ZrSnSe3S in Pmn21, Sn-119 Moessbauer spectrometry; r2SCAN+rVV10; δ_IS (Sn, rel. to CaSnO3 or SnO2): 1.41 mm/s; quadrupolar splitting for Sn: -0.55 mm/s; electric field gradient V_zz at Sn: 6.66 ×10²¹ V/m²; tin electric field gradient (EFG) asymmetry parameter: 0.02
Pd8Ga2Sn in C2/m, 119Sn Mössbauer spectrum; DFT-r2SCAN; δ_IS (Sn, rel. to CaSnO3 or SnO2): 1.55 mm/s; quadrupolar splitting for Sn: 0.86 mm/s; electric field gradient V_zz at Sn: -10.4 ×10²¹ V/m²; tin electric field gradient (EFG) asymmetry parameter: 0.01
La6Mg5Sn in Cmmm, Sn-119 Moessbauer spectrometry; DFT-r2SCAN; δ_IS (Sn, rel. to CaSnO3 or SnO2): 1.93 mm/s; quadrupolar splitting for Sn: -0.12 mm/s; electric field gradient V_zz at Sn: 1.38 ×10²¹ V/m²; tin electric field gradient (EFG) asymmetry parameter: 0.43
Mg4Rh5Sn in P4/mmm, Sn-119 Moessbauer spectrometry; DFT-r2SCAN; δ_IS (Sn, rel. to CaSnO3 or SnO2): 1.21 mm/s; quadrupolar splitting for Sn: 0.42 mm/s; electric field gradient V_zz at Sn: -5.12 ×10²¹ V/m²; tin electric field gradient (EFG) asymmetry parameter: 0.00
CsInSnBr6 in P312, 119Sn Mössbauer spectrum; r2SCAN+rVV10; δ_IS (Sn, rel. to CaSnO3 or SnO2): 4.28 mm/s; quadrupolar splitting for Sn: -0.11 mm/s; electric field gradient V_zz at Sn: 1.33 ×10²¹ V/m²; tin electric field gradient (EFG) asymmetry parameter: 0.00
La2Pd5Sn in I4mm, Sn-119 Moessbauer spectrometry; DFT-r2SCAN; δ_IS (Sn, rel. to CaSnO3 or SnO2): 1.71 mm/s; quadrupolar splitting for Sn: -0.46 mm/s; electric field gradient V_zz at Sn: 5.52 ×10²¹ V/m²; tin electric field gradient (EFG) asymmetry parameter: 0.00
Rb2SnI2Cl2 in I4/mmm, Sn-119 Moessbauer spectrometry; r2SCAN+rVV10; δ_IS (Sn, rel. to CaSnO3 or SnO2): 4.15 mm/s; quadrupolar splitting for Sn: 0.39 mm/s; electric field gradient V_zz at Sn: -4.76 ×10²¹ V/m²; tin electric field gradient (EFG) asymmetry parameter: 0.00
Mg6Sn2N in Fm-3m, Sn-119 Moessbauer spectrometry; DFT-r2SCAN; δ_IS (Sn, rel. to CaSnO3 or SnO2): 1.94 mm/s; quadrupolar splitting for Sn: 0.00 mm/s
Tl3Cd2SnF9 in P-3m1, 119Sn Mössbauer spectrum; DFT-r2SCAN; δ_IS (Sn, rel. to CaSnO3 or SnO2): 4.36 mm/s; quadrupolar splitting for Sn: 0.35 mm/s; electric field gradient V_zz at Sn: -4.19 ×10²¹ V/m²; tin electric field gradient (EFG) asymmetry parameter: 0.00
Ba2BiSnTe5 in Cmc21, Sn-119 Moessbauer spectrometry; r2SCAN+rVV10; δ_IS (Sn, rel. to CaSnO3 or SnO2): 2.72 mm/s; quadrupolar splitting for Sn: 0.77 mm/s; electric field gradient V_zz at Sn: -8.18 ×10²¹ V/m²; tin electric field gradient (EFG) asymmetry parameter: 0.93
ScCoPtSn in F-43m, Sn-119 Moessbauer spectrometry; DFT-r2SCAN; δ_IS (Sn, rel. to CaSnO3 or SnO2): 1.26 mm/s; quadrupolar splitting for Sn: 0.00 mm/s
AuCu3-type YbSn3, Sn-119 Moessbauer spectrometry; DFT-r2SCAN; δ_IS (Sn, rel. to CaSnO3 or SnO2): 2.51 mm/s; quadrupolar splitting for Sn: -1.19 mm/s; electric field gradient V_zz at Sn: 14.3 ×10²¹ V/m²; tin electric field gradient (EFG) asymmetry parameter: 0.00
Sr2Pb3SnSe6 in C2/m, 119Sn Mössbauer spectrum; r2SCAN+rVV10; δ_IS (Sn, rel. to CaSnO3 or SnO2): 3.80 mm/s; quadrupolar splitting for Sn: 0.07 mm/s; electric field gradient V_zz at Sn: -0.80 ×10²¹ V/m²; tin electric field gradient (EFG) asymmetry parameter: 0.62
Mg4Ir2SnGe in P-6m2, 119Sn Mössbauer spectrum; DFT-r2SCAN; δ_IS (Sn, rel. to CaSnO3 or SnO2): 1.60 mm/s; quadrupolar splitting for Sn: -2.55 mm/s; electric field gradient V_zz at Sn: 30.8 ×10²¹ V/m²; tin electric field gradient (EFG) asymmetry parameter: 0.00
SrPd4SnP2 in P4/mmm, Sn-119 Moessbauer spectrometry; DFT-r2SCAN; δ_IS (Sn, rel. to CaSnO3 or SnO2): 1.72 mm/s; quadrupolar splitting for Sn: -0.09 mm/s; electric field gradient V_zz at Sn: 1.08 ×10²¹ V/m²; tin electric field gradient (EFG) asymmetry parameter: 0.00
Ba8RhPt2Sn in Cmmm, Sn-119 Moessbauer spectrometry; DFT-r2SCAN; δ_IS (Sn, rel. to CaSnO3 or SnO2): 2.20 mm/s; quadrupolar splitting for Sn: 1.29 mm/s; electric field gradient V_zz at Sn: 13.5 ×10²¹ V/m²; tin electric field gradient (EFG) asymmetry parameter: 0.99